According to HSE06 (partly with r2SCAN force constants) + T-matrix and Boltzmann transport, Au substituting for C (AuC) in 3C-silicon carbide [#216] (charge +3, no free-carrier scattering, 1e20 defects/cm³) (remark: the same calculation in r2SCAN missed its lab check on dopants that give free carriers; from a small supercell, whose images affect the defect strongly) has a mean rate of pure mass-difference scattering of phonons by defects at 2 THz of 4.8 ns⁻¹, a mean rate of pure mass-difference scattering of phonons by defects at 3 THz of 68 ns⁻¹, a mean rate of pure mass-difference scattering of phonons by defects at 4 THz of 860 ns⁻¹, a mean rate of pure mass-difference scattering of phonons by defects at 6 THz of 130 ns⁻¹, a mean rate of pure mass-difference scattering of phonons by defects at 8 THz of 66 ns⁻¹ and a mean rate of pure mass-difference scattering of phonons by defects at 12 THz of 78 ns⁻¹.